Calculated properties

1. bare Pt(111), surface Pt atom (bonded to 9 Pt, and to N of the adsorbate; 0.1 Å above the adsorbate-free surface's top heavy atom) beside intact adsorbed NH3, coverage 0.94 per nm²: r2SCAN+rVV10 shortest Pt–Pt bond length 2.81 angstrom, longest Pt–Pt bond 2.83 angstrom, Pt–N bond length to the adsorbate 2.10 angstrom